Simulation summary

Calculations on β-gallium(II) sulfide with r2SCAN+D4 yield a calculated smallest direct bandgap minus fundamental bandgap of an isolated layer of 0.44 eV, an IP of the freestanding monolayer of 6.46 eV, a vacuum potential step across an isolated monolayer of 0.00 eV, a calculated Eg(monolayer) − Eg(bulk) of 0.90 eV and an isolated-layer net areal moment density m/A of 0 μB per nm².